ordered Mo0.5W0.5S1.5Te0.5 [P3m1, No. 156]
functional: LDA
remark: doubtful: it includes the strain energy of another functional's geometry
formation enthalpy: -0.77 eV/atom